r²SCAN+rVV10 predicts that a neutral H interstitial in GaAl3N4 (Pmc21) (32-atom cell) has a net spin moment of the cell of 1 μB and a largest spin moment on one atom of 0.292 μB.
PW91 predicts that Sn incorporated on the As sublattice (next to 1 Al and 3 In) in rhombohedral ordered In0.5Al0.5As (R3m, no. 160) (with 25% tin) has a computed gap between filled and empty levels of 0.000 eV.
PET-OMAD-S (machine-learned potential) gives the trigonal AlGaNAs(11-20) surface (P3m1, no. 156) (3.6 Å slab) a surface energy of 0.2 J/m².
DFT (PBE) gives the (1 0 0) facet of monoclinic BaSrCuO3 (barium strontium copper oxide) (C2/m, no. 12) (6.5 Å slab) a mean distance to the nearest neighbour of 2.194 Å, a distance between the film's outermost nuclei of 4.067 Å and a shortest distance between two atoms of 1.941 Å.
DFT-LDA gives a neutral Al interstitial in Al2GaP3 (P3m1) (24-atom cell, from the pure elements) (remark: doubtful: it includes the strain energy of another functional's geometry) a formation energy of 3.1 eV.
HSE06@PBE predicts that HfSSe (C2/m) has a computed smallest direct gap of 1.628 eV.
DFT (PBE) predicts that rhombohedral LiBiO3 (lithium bismuth oxide) (R-3c, no. 167) (remark: doubtful: it includes the strain energy of another functional's geometry) has a formation energy of -1.2 eV per atom.
r2SCAN meta-GGA gives the rhombohedral ordered Mg0.2Zn0.8Te(11-20) surface (R3m, no. 160) (6.5 Å slab) a mean distance to the nearest neighbour of 2.615 Å, a distance between the film's outermost nuclei of 4.944 Å and a shortest distance between two atoms of 2.580 Å.